Compound & System & Method & Remark & Result \\
\hline
hydroxylated α-Al2O3(0001), with 15.3 bridging OH per nm² & Al atom (in CH3Al; bonded to C, and to 3 O of the surface) of the adsorbed product of the step O-H* + O-AlMe2* → (O)2AlMe* + CH4 (earlier: AlMe3 monomer binds at O-H and loses Me as CH4), coverage 0.73 per nm² & PBEsol ΔSCF on r2SCAN+rVV10 geometries & its lab check passed, but had no case like this; its calibration, in a metal, may not carry over; the product may have lower forms & EB(Al 2p3/2) (adsorbate-free surface E_vac = 0, calibrated to one experimental line) 77.27 eV \\
clean RuAl(110) slab & Al atom (in C2H6Al; bonded to 2 C, and to 2 Ru of the surface) of reacted AlHMe2 (split into C2H6Al (on Ru) and H (on Ru)), adsorption density 1.00 nm⁻² & r2SCAN ΔSCF on r2SCAN+rVV10 geometries & its lab check passed, but had no case like this; its calibration, in a metal, may not carry over; other products may be lower & EB(Al 2p3/2) (EF = 0, calibrated to one experimental line) 72.63 eV \\
pristine Al(111) & surface Al atom (bonded to 9 Al, and to Si of the adsorbate; 0.2 Å above the adsorbate-free surface's top heavy atom) beside reacted SiCl4 (split into Cl3Si (on Al) and Cl (on Al)), adsorption density 0.91 nm⁻² & r2SCAN ΔSCF on r2SCAN+rVV10 geometries & its lab check passed, but had no case like this; other products may be lower & EB(Al 2p3/2) (EF = 0, calibrated to one experimental line) 72.58 eV; aluminum 2p3/2 core-electron binding energy shift (ΔCEBE) from the same level in the substrate -0.07 eV; initial-state contribution to the Al 2p3/2 core-level shift relative to the substrate peak -0.09 eV; relaxation contribution to the Al 2p3/2 chemical shift with respect to the substrate peak 0.02 eV \\
F-covered α-cristobalite SiO2(101) (F coverage = 4.9 nm⁻²) & Al atom (bonded to 2 C and Cl, and to F of the surface) of intact adsorbed AlMe2Cl, adsorption density 0.61 nm⁻² & HSE06 ΔSCF on r2SCAN+rVV10 geometries & its lab check passed, but had no case like this; its calibration, in a metal, may not carry over & EB(Al 2p3/2) (adsorbate-free surface E_vac = 0, calibrated to one experimental line) 79.65 eV \\